DFT results

Formula; Space group; System; Theory; Remark; Result
TiN(001)–amorphous HfO2–TiN(001) junction; -; "Ti atom (bonded to 1 O at 1.89 Å and 5 N at 2.05 to 2.16 Å; bonded to the added O; in the electrode's outer plane) at interstitial O (1.7 Å into the amorphous HfO2 from the electrode's outer plane) in a stack"; r²SCAN ΔSCF; "atoms' shifts narrowly missed their lab check; one small model of the interface; the stack has a lower, rebuilt form; includes a wider rearrangement of the stack; atoms move off their sites"; Ti 2p chemical shift relative to the same atom in the absence of the defect 0.17 eV
anatase titanium dioxide; I4_1/amd; point defect Mg(Ti), charge -2, atom: Ti with 6 O at 1.87 to 2.04 Å, 3.0 Å from the defect; r²SCAN ΔSCF; such values missed their lab check, which had only other elements; "Ti 2p core-level shift (CLS) referenced to the ideal bulk crystal -0.29 eV; Ti 2p initial-state CLS vs. defect-free bulk -0.35 eV; core-hole screening component of the titanium 2p XPS chemical shift vs. the defect-free crystal 0.06 eV"